ordered ScTe0.5Se0.5 (#156) was studied in vdW-DF2 (remark: doubtful: the average over energy may be far from the value at the Fermi level itself, and can even change the other way), where its density of states N(E) averaged over approximately E_F ± 0.4 eV equals 0.609 states/eV per atom.
Within DFT-PBEsol, Cs2HfI6 (#225) is found to have a theoretical smallest direct gap of 2.047 eV.
TiSiC2 (#160) was studied in DFT-PBE, where its ΔH_f equals -0.1 eV/atom.
ordered BiTe0.5Se0.5 (#156) (ε_[1-100] = -1.5%, uniaxial) was studied in PBE+D3(BJ), where its avg. transverse strain ε_T equals 0.501 %.